First-principles data

At the DFT-HSE06 level, MnIr5Sn6 in P321 (far pair) shows a density of states within about 0.4 eV of the Fermi level of 0.365 states/eV per atom, a spin polarisation near the Fermi level of -7.14 %, a net spin moment of the cell of 8.091 μB and a largest spin moment on one atom of 4.223 μB.

At the DFT-r2SCAN level, Hf2TiN3 in #11 shows a density of states within about 0.4 eV of the Fermi level of 0.345 states/eV per atom.

According to MS1, La2Zn5Al3 in #21 has a density of states within about 0.4 eV of the Fermi level of 0.411 states/eV per atom.

At the r2SCAN+rVV10 level, MnNi4Si6 in #121 shows a density of states within about 0.4 eV of the Fermi level of 0.332 states/eV per atom, a spin polarisation near the Fermi level of -9.26 % and a largest spin moment on one atom of 3.958 μB.

According to MS0, Sb substituting for Ta (next to 13 Ta and 1 Te) in a sheet of Ta5Te2 (1 in 20) has a density of states within about 0.4 eV of the Fermi level of 0.626 states/eV per atom.

At the TM level, CaRuFeSi2 in #119 shows a density of states within about 0.4 eV of the Fermi level of 0.746 states/eV per atom.

According to DFT-HSE06, the neutral point defect V_Rh (site 3 of 3) in WIrRh2 in #38 (cell size N_atoms = 32) has a density of states within about 0.4 eV of the Fermi level of 0.453 states/eV per atom.

At the DFT-HSE06 level, the point defect Pb_Bi in Ti4MoBi in #12 (1 in every 6 substituted) shows a density of states within about 0.4 eV of the Fermi level of 0.508 states/eV per atom.

At the DFT-r2SCAN level, the point defect Hg_Al (site 1 of 2) in D022 TaAl3 (1 in every 27 substituted) shows a density of states within about 0.4 eV of the Fermi level of 0.190 states/eV per atom.

At the DFT-PBEsol level, the point defect Pd_Rh in NbRh3 in #221 (4.17% Pd doping) shows a density of states within about 0.4 eV of the Fermi level of 0.641 states/eV per atom.

At the DFT-r2SCAN level, the neutral point defect V_O in Ba2RuSnO6 in #225 (cell size N_atoms = 30) shows a density of states within about 0.4 eV of the Fermi level of 0.221 states/eV per atom, a spin polarisation near the Fermi level of -71.59 %, a net spin moment of the cell of 6.502 μB and a largest spin moment on one atom of 1.718 μB.

According to rMS-RPBEl, the point defect Te_Se in Y3Se2 in #164 (1 in every 14 substituted) has a density of states within about 0.4 eV of the Fermi level of 0.697 states/eV per atom.

According to DFT (LDA), Pb2CdSnTe4 in #99 has a density of states within about 0.4 eV of the Fermi level of 0.197 states/eV per atom.

According to DFT-PBEsol, the point defect Fe_Pd in Ti2Pd2Ni2InAl in #115 (1 in every 8 substituted) has a density of states within about 0.4 eV of the Fermi level of 0.775 states/eV per atom.

At the r2SCAN+rVV10 level, Nb6Mo5Mn in Immm shows a density of states within about 0.4 eV of the Fermi level of 0.650 states/eV per atom.

At the DFT-PBEsol level, a neutral C interstitial in MnFe2Co2Ni7 in P-4m2 (48-atom cell) shows a density of states within about 0.4 eV of the Fermi level of 0.875 states/eV per atom, a spin polarisation near the Fermi level of -20.43 %, a net spin moment of the cell of 61.63 μB and a largest spin moment on one atom of 3.073 μB.

At the DFT-r2SCAN level, the point defect Si_Ge (site 4 of 12) in SnGe3 in #8 (1 in every 36 substituted) shows a density of states within about 0.4 eV of the Fermi level of 0.057 states/eV per atom.

According to DFT-HSE06, the neutral point defect Sb_In in InGa3N2Sb2 in #160 (cell size N_atoms = 32) has a density of states within about 0.4 eV of the Fermi level of 0.169 states/eV per atom.

At the TM level, Sc5BiTe4 in C2/m shows a density of states within about 0.4 eV of the Fermi level of 0.705 states/eV per atom.

At the DFT (LDA) level, Mn4GaGe3 in #146 shows a density of states within about 0.4 eV of the Fermi level of 0.710 states/eV per atom and a spin polarisation near the Fermi level of -2.78 %.

At the DFT-r2SCAN level, a neutral Ga-on-Sn antisite in Y3NiGa3Sn2 in P31m (27-atom cell) shows a density of states within about 0.4 eV of the Fermi level of 0.432 states/eV per atom.

According to DFT (LDA), Sn substituting for Al in Zr5AlSb3 in P63/mcm (1 in 4) has a density of states within about 0.4 eV of the Fermi level of 0.484 states/eV per atom.

At the DFT-r2SCAN level, the point defect W_Mo (next to 4 Mo and 4 Nb) in Nb7Mo5 in #65 (1 in every 10 substituted) shows a density of states within about 0.4 eV of the Fermi level of 0.818 states/eV per atom.

At the DFT-PBEsol level, the point defect Ga_Al in B2 PdAl in #221 (1 in every 16 substituted) shows a density of states within about 0.4 eV of the Fermi level of 0.338 states/eV per atom.